NH3 adsorbed on Mo(321) precovered with 6.3 Br per nm² (1.11 nm² cell) was studied in rev-vdW-DF2 (remark: the layer rearranges into a higher form than its reference, and a lower one may exist), where its closest N(ads)–Mo(surf) contact equals 2.29 Å and its r(N–H) within the adsorbate equals 1.03 Å.
Within optB88-vdW//rev-vdW-DF2, decomposition of adsorbed CCHCHCHCCHCHC to adsorbed CHCHCCHCHCHC and adsorbed atomic carbon on the Pt(111) surface (remark: the same calculation in rev-vdW-DF2 missed its lab check) is found to have an intrinsic activation energy of the surface step, from the adsorbed reactant of 1.45 eV.
An F atom (in C5HF6O2; bonded to C; one of 6 alike) of reacted hexafluoroacetylacetone (enol) (split into C5HF6O2 (on Hf) and H (on O)) on aminated monoclinic HfO2(001), with 3.8 bridging NH2 and 3.8 bridging OH per nm² (coverage 0.95 per nm²) was studied in HSE06 ΔSCF on r2SCAN+rVV10 geometries (remark: its lab check passed, but had no case like this; the surface is metastable, as it has a lower form; other products may be lower), where its F 1s core ionization energy (relative to the vacuum level of the surface with no adsorbate, calibrated using one experimental peak) equals 692.82 eV.
Within r2SCAN, substitutional Mn on the Si site in NbSi2 (#180) (remark: not checked against measurements) is found to have a heat of solution of manganese (references: bulk Mn and bulk Si) of 1.11 eV.
Within LAK on r2SCAN geometries, an O atom (neighbours Zn at 1.97 Å (which has 3 O), Zn at 2.13 Å (5 O), Zn at 2.13 Å (4 O), In at 2.17 Å (6 O), Zn at 2.50 Å (5 O); 2.51 Å from the defect) at an O vacancy with one H 2.3 Å away (charge -1; as H on metal; the missing O was bonded to 1 In and 3 Zn; the metals nearest to the vacant site are In at 1.5 Å, Zn at 1.7 Å, Zn at 1.9 Å, Zn at 2.4 Å and Zn at 3.4 Å) in amorphous In-Zn mixed oxide with a molar In-to-Zn ratio of 1:1 (remark: such values missed their lab check; a learned potential made the glass; it may ionize in a larger cell; metals trap two of the electrons, and in HSE06 such forms are almost never as stable as charge +1) is found to have a ¹⁷O QCC (C_Q) of -2.52 MHz and an asymmetry parameter of the nuclear quadrupole interaction of 0.75.
TaCl5 on OH/H-terminated Ge(100)-(2×1), one of each per dimer, with the OH groups all on one side of the dimer row (coverage 0.78 per nm², intact) was studied in HSE06-D3//r2SCAN+rVV10 (remark: not checked against measurements; a bond of the surface opens), where its binding energy to the surface (negative if bound) equals -2.12 eV.
Within TASK on r2SCAN geometries, F-43m BP with [C_B] = 2.7×10²¹ cm⁻³ (6.25% of B sites) (periodic array of neutral dopants, at the undoped r2SCAN lattice, no spin-orbit coupling) (remark: not checked against measurements) is found to have a n/N_D of 1.
thermal ALD of MoSi2 on Mo/Si-terminated tetragonal MoSi2(110) from MoCl4, then SiH3CH3 (doses: 10 Pa for 2 s then 100 Pa for 10 s, with 5 s purges) was studied in a mean-field microkinetic model on RPBE//rev-vdW-DF2 (worse than guessing on published processes) (remark: this model missed its lab check; saturation is unsure, as dense layers rebuild the surface; self-limited growth, with solid C favoured; not yet steady), where its net Mo deposition per ALD cycle at 300 °C equals 0.32 atoms/nm² and its net Si deposition per ALD cycle at 300 °C equals 0.63 atoms/nm².
the elementary step CH3C(CH2)OH* → CH3C(CH)OH* + H* on the Al/Cu-terminated η2-CuAl(001) surface, with cell axes ordered b < c < a was studied in r2SCAN+rVV10//rev-vdW-DF2 (remark: the same calculation in rev-vdW-DF2 missed its lab check), where its intrinsic activation energy of the surface step, from the adsorbed reactant equals 1.66 eV and its E_TS relative to the gas-phase reactant equals -0.13 eV.
Within DLPNO-CCSD(T)/CBS//B3LYP-D4 plus ωB97M-V/SMD solvation with no outer waters and a literature proton hydration energy, the aqueous equilibrium [Sn(C6H6O7)(H2O)] ⇌ [Sn(C6H5O7)(H2O)]⁻ + H⁺ (ligand, in any protonation state: citrate) (remark: the same calculation in ωB97M-V/SMD missed its lab check; the method's mean absolute error on like measurements is 4.4 log units) is found to have an acid dissociation exponent at 25 °C of 1.0.
The recoil ejection of SiHF from the surface of H-passivated Si0.5Ge0.5(100)-2×1 (one H on every dimer atom) after an uptake of 3.3 HF/nm² (kick along the outward normal to the group SiHF as a whole, which has 2 Si-Ge bonds to the surface and whose Si lies 3.13 Å below the highest atom, 1.22 nm² cell at 0 K) was studied in r2SCAN molecular dynamics (remark: not checked against measurements; the threshold for a recoil of one of its atoms alone could be quite different), where its energy threshold for recoil-induced ejection (E_thr) equals 5.34 eV and its threshold recoil energy / frozen-atom removal energy equals 1.28.
Within HSE06, a pair made of substitutional In on the Ga site and substitutional Li on the Ga site in wurtzite GaN (charge -1, spin 1/2, about Cs symmetry, nucleus: Li with 4 N at 1.95 to 2.36 Å, part of the defect, 2.36 Å from the atom with the most spin) is found to have a p-orbital spin population in the atom's PAW sphere of 0.002 electrons.
the gas-phase dissociative ionization e⁻ + TeH(NiPr2) → TeH + NiPr2⁺ (rearranged) + 2 e⁻ was studied in ωB97M-V//ωB97X-D3(BJ) (remark: not checked against measurements), where its thermochemical reaction threshold ΔE(0 K) equals 6.17 eV.
Li/In co-doped rocksalt ZnO with 16.7% Li and 16.7% In on the cation sites (stress-free, one quasi-random Zn32Li8In8O48 cell) was studied in r2SCAN+rVV10, where its average Bader charge of Zn equals 1.33 e, its average Bader charge of In equals 1.92 e, its average Bader charge of Li equals 0.90 e and its average Bader charge of O equals -1.35 e.
Within r2SCAN, an O vacancy near the interface of HfO2/SiO2 on Si0.75Ge0.25(001) strained to Si (0.7 Å into the amorphous SiO2 from interface 1, the upper (001) face of Si0.75Ge0.25 against SiO2, total charge 0, reaction: Si-Si + HF → Si-F + H-Si) (remark: one path at one site in one model; not checked against measurements) is found to have an energy barrier from the initial state to the transition state of 1.11 eV.
Within RPBE//rev-vdW-DF2, the SiH2Cl2* → SiHCl2* + H* step on Ni-terminated δ-Ni2Si(100), indexed with b < a < c, at an Cl precoverage of 5.7 nm⁻² (1.05 nm² cell) (remark: not checked against measurements; the layer rearranges into a higher form than its reference, and a lower one may exist) is found to have a reaction energy with each species adsorbed separately of -0.09 eV.
A pair made of a vacancy on the Te sublattice and a H interstitial defect in zincblende CdTe (charge +1, C2v symmetry, local vibrational mode: the 3rd highest of 3, a bend or wag of H across its bonds to Cd and Cd) was studied in HSE06 at r2SCAN's lattice, where its harmonic frequency calculated in the 64-atom host supercell with one k-point equals 492 1/cm.
Within r2SCAN, a Ga atom (bonded to 5 O; 3.12 Å from the defect) at an O vacancy (charge 0; the missing O was bonded to 3 Ga; nearest metals Ga at 1.6 Å, Ga at 1.6 Å, Ga at 2.7 Å, Ga at 3.1 Å and Ga at 3.6 Å) in amorphous Ga2O3 (remark: not checked against measurements; a learned potential made the glass; with the core hole its sign may differ) is found to have a Ga 1s binding energy shift without final-state effects, relative to the Ga average in the defect-free film of -0.12 eV and a Ga 1s binding energy shift in the initial-state approximation, relative to the same atom without the defect of -0.05 eV.
A Si atom (in SiH3; bonded to 3 H, and to N of the surface) of the adsorbed product of the step N-H* + SiH3(NiPr2) → N-SiH3* + HNiPr2 on AlN(10-10), with one NH2 on each top Al and one H on each top N (coverage 1.08 per nm²) was studied in r2SCAN ΔSCF on r2SCAN+rVV10 geometries (remark: its lab check passed, but had no case like this; the product may have lower forms), where its Si 2p3/2 core ionization energy (relative to the vacuum level of the surface with no adsorbate, calibrated using one experimental peak) equals 105.10 eV.
Within r2SCAN molecular dynamics, the recoil ejection of SiH from the surface of H-modified Si(100) (1.7 H atoms/nm² added to the clean p(2×2) buckled-dimer surface) (kick along the outward normal to the group SiH as a whole, which has 3 Si-Si bonds to the surface and whose Si lies 1.38 Å below the highest atom, 1.18 nm² cell at 0 K, one trajectory after a recoil of 9.505 eV) is found to have a magnetic moment summed over the atomic spheres of the SiH at 74.69 fs of 0.19 μ_B, a magnetic moment summed over the atomic spheres of the SiH at 94.27 fs of 0.24 μ_B, a magnetic moment summed over the atomic spheres of the SiH at 114.07 fs of 0.27 μ_B and a magnetic moment summed over the atomic spheres of the SiH at 131.67 fs of 0.28 μ_B.
Within r2SCAN+rVV10, a gain peak (mostly the bend of OH bonded to Si) in the infrared difference spectrum (after less before, reacting groups only, field normal to the surface, 20 cm-1 line width) of the step O-H* + SiMe3(OEt) → O-SiMe2(OEt)* + CH4 on a-SiO2 (4.1 OH/nm²) (1.5 nm² cell) (remark: not checked against measurements; one small patch, and a learned potential made the glass; the product may have lower forms) is found to have an IR intensity gain per cell, expressed as a single line of equal peak height of 53 km/mol.
Within HSE06 on r2SCAN geometries, an O atom (bonded to 1 In and 3 Zn; 3.11 Å from the defect) at an O vacancy (charge 0; the missing O was bonded to 2 In and 1 Zn; nearest metals In at 1.2 Å, In at 2.1 Å, Zn at 2.2 Å, Zn at 3.1 Å and In at 3.4 Å) in amorphous In-Zn mixed oxide with a molar In-to-Zn ratio of 5:1 (remark: such values missed their lab check; a learned potential made the glass) is found to have a ¹⁷O QCC (C_Q) of -3.66 MHz.
initially bare Ru(10-10), after adsorbing 13.1 F per nm² (0.92 nm² cell) was studied in r2SCAN+rVV10 (remark: from a provisional projection; r2SCAN+rVV10's magnetism here may be an artefact), where its mean ICOHP for F-Ru pairs where the added F binds to 2 Ru equals -2.23 eV and its mean ICOBI per F–Ru bond, added F with 2 Ru neighbors equals 0.26.
Within PBEsol (partly with r2SCAN force constants) + T-matrix and Boltzmann transport, substitutional P on the O site in GaInZnO4 (#160) (ordered model, (3 Ga + 1 Zn)-coordinated O site, charge -1, no free-carrier scattering, 1e20 defects/cm³, 300 K, relaxation-time approximation) (remark: the same calculation in r2SCAN missed its lab check on dopants that give free carriers; the defect's scattering is probably a little low; the real, disordered material conducts heat much less well) is found to have a Λ_ph at 50% cumulative κ_ph of 230 nm.